nitrogen substituting for oxygen in amorphous indium gallium zinc oxide (In:Ga:Zn = 4:1:1), at an O site originally bonded to In at 2.07 Å, In at 2.10 Å, In at 2.23 Å, Fermi level at the conduction band minimum, against ½N2 and ½O2 | r²SCAN (remark: a learned potential made the glass; not checked against measurements, and a related check on crystals missed; a single hole may be bound too weakly; one site in one model) | defect formation energy E^f[X^q] for q = 0: 4.69 eV
CH3CC adsorbed on Mo/N-terminated β-Mo2N(001) | r2SCAN+rVV10//rev-vdW-DF2 (remark: the same calculation in rev-vdW-DF2 missed its lab check) | ΔE$_{form}$ (ref. CH$_4$(g) and H$_2$(g)): 2.81 eV
CH$_3$N adsorbed on the N-terminated (10$\bar{1}$1) surface of ε-TaN | r2SCAN+rVV10//rev-vdW-DF2 (remark: the same calculation in rev-vdW-DF2 missed its lab check) | E$_f$ [CH$_4$(g)/NH$_3$(g)/H$_2$(g) reference]: -0.75 eV
CH2OH adsorbed on Mo(110) precovered with 2.7 CH2CHCH2 per nm², 1.12 nm² cell | RPBE//rev-vdW-DF2 (remark: the same calculation in rev-vdW-DF2 missed its lab check on clean surfaces) | E$_f$ [CH$_4$(g)/H$_2$O(g)/H$_2$(g) reference]: 1.83 eV | ΔE$_{ads}$ relative to the clean surface (positive = weaker adsorption): 0.50 eV